Calculated properties

Sr4PdCu3 (space group Pmm2, #25)
functional: PBEsol
density of states within about 0.2 eV of the Fermi level: 0.493 states/eV per atom

AgCuZn4 (space group C2/m, #12), under biaxial strain of -1.5% in the (100) plane
functional: r²SCAN+D3(BJ)
density of states within about 0.2 eV of the Fermi level: 0.199 states/eV per atom
mean in-plane stress, positive in tension: -1.787 GPa

A15 Nb3Au, under biaxial strain of -2.4% in the (001) plane
functional: PBEsol
density of states within about 0.2 eV of the Fermi level: 1.374 states/eV per atom
energy relative to the unstrained cell: 27.11 meV/atom
mean in-plane stress, positive in tension: -11.01 GPa

BaZn2Bi2 (space group P-3m1, #164)
functional: r²SCAN
density of states within about 0.2 eV of the Fermi level: 0.064 states/eV per atom

Zr2GePTe2 (space group P-4m2)
functional: MS-PBEl
density of states within about 0.2 eV of the Fermi level: 0.246 states/eV per atom

Sn (space group Fm-3m)
functional: AM05
density of states within about 0.2 eV of the Fermi level: 0.526 states/eV per atom
mean Fermi velocity: 15.20 10⁵ m/s

Te3As4 (space group R-3m, #166), under biaxial strain of +2.4% in the (0001) plane
functional: r²SCAN+D3(BJ)
remark: doubtful: the average over energy may be far from the value at the Fermi level itself, and can even change the other way
density of states within about 0.2 eV of the Fermi level: 0.087 states/eV per atom

In3BN2P2 (space group P3m1, #156), under 6 GPa
functional: r²SCAN+D3(BJ)
density of states within about 0.2 eV of the Fermi level: 0.079 states/eV per atom

CaO4 (space group P2/m, #10)
functional: r²SCAN+rVV10
density of states within about 0.2 eV of the Fermi level: 0.866 states/eV per atom

WPd7 (space group I4/mmm), at 3 GPa
functional: r²SCAN
density of states within about 0.2 eV of the Fermi level: 0.686 states/eV per atom

Fe4Pt4Ni (space group I4/mmm, #139), under 8 GPa
functional: r²SCAN
density of states within about 0.2 eV of the Fermi level: 0.843 states/eV per atom
spin polarisation near the Fermi level: -63.40 %
largest spin moment on one atom: 3.072 μB

Nb5Te2 (space group I4/mmm, #139), under biaxial strain of -2% in the (001) plane
functional: rev-vdW-DF2
density of states within about 0.2 eV of the Fermi level: 0.866 states/eV per atom
energy relative to the unstrained cell: 11.48 meV/atom
mean in-plane stress, positive in tension: -3.809 GPa